DFT results

- Cs2PbBi2 (Ibam): r2SCAN meta-GGA calculated density 5.67 g cm⁻³, decomposition energy (negative if stable) 86 meV atom⁻¹, cohesive energy 2.13 eV atom⁻¹
- Gd2FeC2Br (Amm2): r2SCAN+rVV10 calculated density 7.46 g cm⁻³, decomposition energy (negative if stable) 65 meV atom⁻¹, cohesive energy 5.80 eV atom⁻¹, DOS at the Fermi level 0.05 per eV per atom
- CaO6RuSr2 (P21/c): r2SCAN meta-GGA calculated density 5.03 g cm⁻³, cohesive energy 5.31 eV atom⁻¹, DOS at the Fermi level 0.47 per eV per atom
- CoGe2LaMn (I-4m2): r2SCAN meta-GGA calculated density 7.17 g cm⁻³, decomposition energy (negative if stable) 12 meV atom⁻¹, cohesive energy 4.51 eV atom⁻¹, DOS at the Fermi level 0.17 per eV per atom